Calculated properties

| Compound | Case | Functional | Remark | Energetically favoured defect charge q throughout the energy gap of 4H-SiC [e] |
|---|---|---|---|---|
| O_i near SiO2/4H-SiC on the polar (0001) and (0001̄) faces (model 3) | 0.1 Å into the 4H-SiC from interface 1, the Si face, (0001), of 4H-SiC against SiO2, bonded to 1 C + 1 Si at charge 0 | TASK | one site in one model; shallow levels aren't counted | 0.00 |
| an O vacancy with added F near the interface of Al2O3 on 4H-SiC(0001) | 0.8 Å into the amorphous Al2O3 from interface 1, the Si face, (0001), of 4H-SiC against Al2O3 | TASK | one site in one model; shallow levels aren't counted | 1 |